Computed values

compound & system & functional & highest harmonic wavenumber [cm-1] \\
\hline
aqueous [Zr(C$_{2}$H$_{3}$O$_{2}$)$_{2}$(OH)$_{2}$(H$_{2}$O)] complex & distorted pentagonal bipyramidal, singlet, ligand bound by 4 carboxyl O; ligand, in any protonation state: acetate & B3LYP-D4/C-PCM with no outer waters & 3834 \\